DFT results

We ran r2SCAN on Ca$_{2}$Nb$_{2}$O$_{7}$ (Cmc2$_{1}$) and found that its electron density-of-states effective mass is 2.6 m_e, its N$_{c}$ at 300 K is 1e+20 cm^-3, its splitting between the lowest and second-lowest conduction bands is 0.02 eV, its hole effective mass is 2.8 m_e, its hole DOS effective mass is 5.2 m_e and its N$_{v}$ at 300 K is 3e+20 cm^-3.

We ran r²SCAN+rVV10 on C$_{10}$H$_{12}$Cl$_{4}$MnN$_{2}$ (P$\bar{1}$) and found that its electron density-of-states effective mass is 8.4 m_e, its N$_{c}$ at 300 K is 6.1e+20 cm^-3, its separation between the lowest conduction band and the next one of the same spin is 0.01 eV, its spin splitting between the conduction band edges is 0.00 eV, its hole effective mass is 47 m_e and its hole DOS effective mass is 8.7 m_e.

When C$_{13}$H$_{14}$Cl$_{2}$N$_{2}$O$_{2}$RuS (P$\bar{1}$) is calculated with r²SCAN+rVV10, the electron density-of-states effective mass is 9.8 m_e, the N$_{c}$ at 300 K is 7.7e+20 cm^-3, the splitting between the lowest and second-lowest conduction bands is 0.01 eV, the hole DOS effective mass is 18 m_e, the N$_{v}$ at 300 K is 2e+21 cm^-3 and the valence-band separation E$_{v1}$ − E$_{v2}$ is 0.00 eV.

When C$_{20}$H$_{6}$F$_{10}$N$_{2}$ (P$\bar{1}$) is calculated with r²SCAN+rVV10, the electron density-of-states effective mass is 2.4 m_e, the N$_{c}$ at 300 K is 9.6e+19 cm^-3, the splitting between the lowest and second-lowest conduction bands is 0.86 eV, the hole effective mass is 5.1 m_e, the hole DOS effective mass is 6.9 m_e and the N$_{v}$ at 300 K is 4.5e+20 cm^-3.

We ran r2SCAN on Sr4Nb2O9 (P1) and found that its electron density-of-states effective mass is 1.7 m_e, its N$_{c}$ at 300 K is 5.5e+19 cm^-3, its splitting between the lowest and second-lowest conduction bands is 0.09 eV, its hole effective mass is 4.7 m_e, its hole DOS effective mass is 5.3 m_e and its N$_{v}$ at 300 K is 3e+20 cm^-3.

When ordered MgSn$_{0.5}$Ge$_{0.5}$N$_{2}$ (Pmn2$_{1}$) is calculated with r2SCAN, the electron density-of-states effective mass is 0.20 m_e, the N$_{c}$ at 300 K is 2.3e+18 cm^-3, the splitting between the lowest and second-lowest conduction bands is 1.88 eV, the hole effective mass is 1.8 m_e, the hole DOS effective mass is 4.1 m_e and the N$_{v}$ at 300 K is 2.1e+20 cm^-3.

When Sr$_{12}$Bi$_{4}$PN$_{3}$ (Im$\bar{3}$m) is calculated with r²SCAN+rVV10, the electron density-of-states effective mass is 0.56 m_e, the N$_{c}$ at 300 K is 1.1e+19 cm^-3, the splitting between the lowest and second-lowest conduction bands is 0.00 eV, the hole effective mass is 0.35 m_e, the hole DOS effective mass is 0.63 m_e and the N$_{v}$ at 300 K is 1.2e+19 cm^-3.

When C$_{11}$H$_{12}$O$_{2}$S$_{2}$ (P2$_{1}$) is calculated with r²SCAN+rVV10, the electron density-of-states effective mass is 4.5 m_e, the N$_{c}$ at 300 K is 2.4e+20 cm^-3, the splitting between the lowest and second-lowest conduction bands is 0.25 eV, the hole effective mass is 6.9 m_e, the hole DOS effective mass is 13 m_e and the N$_{v}$ at 300 K is 1.1e+21 cm^-3.

We ran r²SCAN+rVV10 on Ag2HgSiTe3Se (Cm) and found that its electron density-of-states effective mass is 0.22 m_e, its N$_{c}$ at 300 K is 2.6e+18 cm^-3, its splitting between the lowest and second-lowest conduction bands is 1.03 eV, its hole effective mass is 0.33 m_e, its hole DOS effective mass is 0.55 m_e and its N$_{v}$ at 300 K is 1e+19 cm^-3.

When AgNpSbS$_{4}$ (Imma) is calculated with r²SCAN+rVV10, the electron density-of-states effective mass is 11 m_e, the N$_{c}$ at 300 K is 8.6e+20 cm^-3, the separation between the lowest conduction band and the next one of the same spin is 0.00 eV, the hole effective mass is 0.47 m_e, the hole DOS effective mass is 0.46 m_e and the N$_{v}$ at 300 K is 7.7e+18 cm^-3.

When K2NaPuF8 (I4/mmm) is calculated with r2SCAN, the electron density-of-states effective mass is 17 m_e, the N$_{c}$ at 300 K is 1.8e+21 cm^-3, the separation between the lowest conduction band and the next one of the same spin is 0.00 eV, the spin splitting between the conduction band edges is 1.12 eV, the hole effective mass is 30 m_e and the hole DOS effective mass is 16 m_e.

When La$_{3}$BSe$_{6}$ (Cmc2$_{1}$) is calculated with r²SCAN+rVV10, the electron density-of-states effective mass is 1.9 m_e, the N$_{c}$ at 300 K is 6.3e+19 cm^-3, the splitting between the lowest and second-lowest conduction bands is 0.28 eV, the hole effective mass is 1.1 m_e, the hole DOS effective mass is 1.6 m_e and the N$_{v}$ at 300 K is 5.1e+19 cm^-3.

We ran r²SCAN+rVV10 on C$_{14}$H$_{8}$O$_{3}$ (C2/c) and found that its electron density-of-states effective mass is 2.5 m_e, its N$_{c}$ at 300 K is 1e+20 cm^-3, its splitting between the lowest and second-lowest conduction bands is 0.37 eV, its hole effective mass is 7.0 m_e, its hole DOS effective mass is 8.8 m_e and its N$_{v}$ at 300 K is 6.6e+20 cm^-3.

When Fe(NH3)2PO4 (P21/c) is calculated with r²SCAN+U, the electron density-of-states effective mass is 31 m_e, the N$_{c}$ at 300 K is 4.4e+21 cm^-3, the separation between the lowest conduction band and the next one of the same spin is 0.00 eV, the hole effective mass is 11 m_e, the hole DOS effective mass is 11 m_e and the N$_{v}$ at 300 K is 9.7e+20 cm^-3.

When AgGa(SeO$_{4}$)$_{2}$ (C2/m) is calculated with r2SCAN, the electron density-of-states effective mass is 0.43 m_e, the N$_{c}$ at 300 K is 7.1e+18 cm^-3, the splitting between the lowest and second-lowest conduction bands is 1.79 eV, the hole effective mass is 6.3 m_e, the hole DOS effective mass is 13 m_e and the N$_{v}$ at 300 K is 1.2e+21 cm^-3.

We ran r2SCAN on AuScO$_{2}$ (P6$_{3}$/mmc) and found that its electron density-of-states effective mass is 1.1 m_e, its N$_{c}$ at 300 K is 2.9e+19 cm^-3, its splitting between the lowest and second-lowest conduction bands is 0.82 eV, its hole effective mass is 0.71 m_e, its hole DOS effective mass is 3.4 m_e and its N$_{v}$ at 300 K is 1.6e+20 cm^-3.

When ordered Sr$_{0.5}$Ca$_{0.5}$SnS$_{2}$ (P2/m) is calculated with r²SCAN+rVV10, the electron density-of-states effective mass is 0.35 m_e, the N$_{c}$ at 300 K is 5.3e+18 cm^-3, the splitting between the lowest and second-lowest conduction bands is 0.64 eV, the hole effective mass is 0.37 m_e, the hole DOS effective mass is 0.35 m_e and the N$_{v}$ at 300 K is 5.2e+18 cm^-3.

When GdFeO3 (Pnma) is calculated with r²SCAN+U, the electron density-of-states effective mass is 4.5 m_e, the N$_{c}$ at 300 K is 2.4e+20 cm^-3, the separation between the lowest conduction band and the next one of the same spin is 0.00 eV, the hole effective mass is 2.2 m_e, the hole DOS effective mass is 2.7 m_e and the N$_{v}$ at 300 K is 1.1e+20 cm^-3.

We ran r²SCAN+rVV10 on NaLiTlCl$_{3}$ (P2$_{1}$/m) and found that its electron density-of-states effective mass is 1.7 m_e, its N$_{c}$ at 300 K is 5.7e+19 cm^-3, its splitting between the lowest and second-lowest conduction bands is 0.00 eV, its hole effective mass is 1.9 m_e, its hole DOS effective mass is 2.6 m_e and its N$_{v}$ at 300 K is 1e+20 cm^-3.

We ran r²SCAN+rVV10 on C$_{8}$H$_{12}$ClN$_{3}$O (P$\bar{1}$) and found that its electron density-of-states effective mass is 5.6 m_e, its N$_{c}$ at 300 K is 3.3e+20 cm^-3, its splitting between the lowest and second-lowest conduction bands is 0.02 eV, its hole effective mass is 5.4 m_e, its hole DOS effective mass is 6.9 m_e and its N$_{v}$ at 300 K is 4.6e+20 cm^-3.

When Nb$_{3}$SI$_{6}$Br (P3m1) is calculated with r²SCAN+rVV10, the electron density-of-states effective mass is 1.3 m_e, the N$_{c}$ at 300 K is 3.6e+19 cm^-3, the splitting between the lowest and second-lowest conduction bands is 0.89 eV, the hole effective mass is 4.7 m_e, the hole DOS effective mass is 7.2 m_e and the N$_{v}$ at 300 K is 4.9e+20 cm^-3.

We ran r2SCAN on K$_{2}$Cu$_{3}$Zn(PO$_{4}$)$_{3}$F (P2$_{1}$/m) and found that its electron density-of-states effective mass is 18 m_e, its N$_{c}$ at 300 K is 1.9e+21 cm^-3, its separation between the lowest conduction band and the next one of the same spin is 0.02 eV, its hole effective mass is 10 m_e, its hole DOS effective mass is 9.7 m_e and its N$_{v}$ at 300 K is 7.5e+20 cm^-3.

In experiments on CdS (wurtzite, P63mc), the hole mass is 0.8 m_e. We ran r²SCAN+rVV10 on CdS (R3m) and found that its electron density-of-states effective mass is 0.16 m_e, its N$_{c}$ at 300 K is 1.6e+18 cm^-3, its splitting between the lowest and second-lowest conduction bands is 1.45 eV, its hole effective mass is 1.1 m_e, its hole DOS effective mass is 2.0 m_e and its N$_{v}$ at 300 K is 7.1e+19 cm^-3.

We ran r2SCAN on TbPO$_{4}$ (I4$_{1}$/amd) and found that its electron density-of-states effective mass is 4.0 m_e, its N$_{c}$ at 300 K is 2e+20 cm^-3, its splitting between the lowest and second-lowest conduction bands is 0.06 eV, its hole effective mass is 3.2 m_e, its hole DOS effective mass is 4.3 m_e and its N$_{v}$ at 300 K is 2.2e+20 cm^-3.